amorphous oxide with a metal composition of In:Ga:Zn = 1:1:2, O atom (bonded to 1 Ga and 3 Zn; 2.51 Å from the defect) at interstitial H (charge -1; as H on metal; nearest metals Ga at 1.6 Å, In at 2.2 Å, Zn at 2.6 Å, Zn at 2.7 Å and Ga at 3.6 Å); LAK on r2SCAN geometries (remark: such values missed their lab check; a learned potential made the glass; usually not the lowest form at this charge; includes a lasting rearrangement of the glass); quadrupole coupling C_Q of ¹⁷O: -1.77 MHz
the reaction Pt(CH3)2(CO)2(g) + 2 NH3(g) → Pt(s) + 2 HCN(g) + 2 CO(g) + 5 H2(g); ωB97M(2) with measured sublimation enthalpies (remark: the same calculation in ωB97M-V missed its lab check); reaction enthalpy at 298 K: 4.10 eV
gaseous Cr(CO)4(PF3), name: tetracarbonyl(trifluorophosphine)chromium; ωB97M-V//ωB97X-D3(BJ) (remark: not checked against measurements; far from the other functionals; a ground state's spin is unsure); adiabatic ionization energy: 7.55 eV
missing C atom near the Al2O3/4H-SiC(0001) interface, interface 2: Al2O3 on the (000-1) C-polar face of 4H-SiC, site 5.9 Å into the 4H-SiC, 4 Si neighbours; HISS (remark: one site in one model; shallow levels aren't counted); stable charge with the Fermi level at the VBM of 4H-SiC: 2 e; stable charge with the Fermi level at the CBM of 4H-SiC: -2 e
Al3Ni2 (space group No. 164), V_Ni–He complex, 8 Al and 5 Ni around the helium atom; DFT-r2SCAN (remark: rough, from a coarse k-mesh); relaxation volume: 2.3 Å³
clean NiAl(110) surface, ordered monolayer of the thiol C12H23F3S (R-SH → RS* + ½ H2, R = 12,12,12-trifluorododecyl), coverage 4.33 molecules nm⁻², 1 per surface cell; r2SCAN+rVV10 on rev-vdW-DF2 geometries (remark: not checked against measurements); reaction energy per molecule (from the uncoated surface and the gas, negative if favourable): -2.23 eV; work function of the uncoated surface: 4.90 eV
wurtzite Al0.67Sc0.33N doped with 16.7% Y on the cation sites, (0001) layer under equibiaxial strain of +2%, one Al24Sc16Y8N48 special quasi-random cell, domain-wall-free polarity inversion through the h-BN-like layered structure; DFT-PBEsol (remark: not checked against measurements); switching barrier: 61.7 meV per formula unit; energy of the reversed state relative to the start, with the dopants left in place: 1.0 meV per formula unit
α-cristobalite SiO2(101) with 4.9 single silanols per nm², O atom (in C2H7NOSb; bonded to H and Sb; accepting an H bond from O) of the adsorbed product of the step O-Sb(NMe2)2* + H2O → O-Sb(NMe2)(OH)* + HNMe2 (earlier: Sb(NMe2)3 binds at O-H and loses NMe2 as HNMe2), coverage 0.61 per nm²; r2SCAN ΔSCF on r2SCAN+rVV10 geometries (remark: its lab check passed, but had no case like this; the product may have lower forms); initial-state part of the O 1s shift (relative to the substrate's own line): 0.49 eV
RhAl (space group Pm-3m), Mo migration by the vacancy mechanism, on Rh's site, paired with a vacancy of Rh; PBEsol on r2SCAN geometries (remark: the same calculation in r2SCAN missed its lab check); activation energy of diffusion at a fixed vacancy concentration: 3.51 eV
bare monoclinic WO3(001) substrate, ordered monolayer of the carboxylic acid C8H8O2 (R-COOH → RCOO* + H*, R = benzyl, H* on a surface anion), coverage 1.84 molecules nm⁻², 1 per surface cell; optB88-vdW on rev-vdW-DF2 geometries (remark: this kind of calculation missed its lab check; such changes were mostly too negative; protons moved, so the layer isn't quite the equation's product); change in work function on coating (the step in the vacuum level, with no band bending): -1.28 eV
one H2O molecule on a suspended h-BN monolayer with an H-passivated 13-atom hole (three rings sharing one B), one H on each of its 9 rim atoms; HSE06-D3(BJ) on r2SCAN+rVV10 geometries (remark: r2SCAN+rVV10 missed its lab check on the few such cases measured; partly strain, at r2SCAN+rVV10's lattice constant; only a gas that has settled in a well meets a barrier); energy relative to the free gas (at the transition state for passing through): -0.247 eV
clean Si(111) 2×2, adatom/rest-atom reconstructed, C atom (in C5H7O2; bonded to 3 H and C; one of 2 alike) of reacted acetylacetone (enol) (split into C5H7O2 (on Si) and H (on Si)), at a coverage of 0.65/nm²; PBEsol ΔSCF on r2SCAN+rVV10 geometries (remark: the real surface's full reconstruction is left out; other products may be lower; less sure, as electrons probably drifted into a level that the hole pulls down); core-level C 1s binding energy (from the vacuum level of the adsorbate-free surface, calibrated to one measured line): 290.09 eV